DFT results

1. RuIn2 in Fddd: r2SCAN meta-GGA formation energy per atom 0.0 eV/atom